First-principles data

crystal & space group & system & theory & remark & result \\
\hline
I$_{8}$BrCl$_{3}$ & P1 & ε$_{biax}$ = -2.25% in the (100) plane & r2SCAN+D3(BJ) & - & longest I bond length in the first coordination shell 3.651 Å; perpendicular strain ε$_{⊥}$ along the (100) normal 1.820 % \\
Cd$_{3}$ZnSe$_{4}$ & P3m1 & - & Stillinger-Weber (force field) & - & V/N 26.3 Å³/atom \\
L11 PtCu & R-3m & at 3 GPa & LDA (VWN) & - & density of states within about 0.2 eV of the Fermi energy 0.426 states/eV per atom; mean Fermi speed 7.374 10⁵ m/s \\
Cs$_{2}$V$_{2}$Br$_{5}$Cl & Amm2 & - & r2SCAN & not the ground state; doubtful & harmonic average of the effective mass of holes over crystal directions 2.988 m_e \\